First-principles data

DFT (r2SCAN) gives cubic magnesium hexafluorozirconate a density of 3.00 g/cm³, an energy above competing phases of -3 meV/atom and a cohesive energy of 5.55 eV/atom.
DFT (r2SCAN) gives iridarsenite (IrAs2) (space group P21/c) a density of 10.73 g/cm³, an energy above competing phases of -115 meV/atom and a cohesive energy of 4.84 eV/atom. Experiment gives it a density of 10.92 g/cm³ (iridarsenite).
DFT (r2SCAN) predicts that MgSnO3 (space group R3c) has a density of 5.70 g/cm³, an energy above competing phases of 6 meV/atom and a cohesive energy of 5.01 eV/atom.
r²SCAN+rVV10 predicts that Ag2PtBr6 (space group C2/m) has a density of 6.23 g/cm³ and a cohesive energy of 2.75 eV/atom.
r²SCAN+rVV10 predicts that Ba1 Cl5 Cs1 Li2 (space group P4/mmm) has a density of 3.24 g/cm³, an energy above competing phases of 4 meV/atom and a cohesive energy of 3.89 eV/atom.
DFT (r2SCAN) gives Cl4 F1 In1 Zr1 (space group C2/m) a density of 3.27 g/cm³, an energy above competing phases of 23 meV/atom and a cohesive energy of 4.16 eV/atom.
r²SCAN+rVV10 gives Ca1 Cs1 Sb1 (space group P4/nmm) a density of 3.83 g/cm³, an energy above competing phases of -113 meV/atom and a cohesive energy of 2.96 eV/atom.
DFT (r2SCAN) predicts that Sc3Ir3SnP2 (space group P-6) has a density of 10.09 g/cm³, an energy above competing phases of 92 meV/atom, a cohesive energy of 5.91 eV/atom and a states at Fermi level of 0.48 per eV per atom.
r²SCAN+rVV10 predicts that defect chalcopyrite CdAl₂Te₄ has a density of 4.98 g/cm³, an energy above competing phases of -25 meV/atom and a cohesive energy of 3.24 eV/atom. Measurements on CdAl2Te4 (I-4) find a density of 5.1 g/cm³ (defect chalcopyrite (uncertain)).
DFT (r2SCAN) gives Rb₂LiYBr₆ elpasolite (space group Fm-3m) a density of 3.76 g/cm³, an energy above competing phases of 9 meV/atom and a cohesive energy of 3.56 eV/atom. As measured, Rb2LiYBr6 (phase not stated) has a density of 3.8 g/cm³ (Ce-doped).
r²SCAN+rVV10 gives B1 Hg1 O2 (space group C2) a density of 6.11 g/cm³, an energy above competing phases of 54 meV/atom and a cohesive energy of 4.88 eV/atom.
DFT (r2SCAN) gives Nb3 S5 Sc1 (space group P1) a density of 4.90 g/cm³ and a cohesive energy of 5.58 eV/atom.